Computed values

T2-MgAl2C2, +0.8% biaxial strain parallel to (11-20)
functional: DFT-PBEsol
remark: doubtful
hole mass (harmonic mean over directions): 0.623 m_e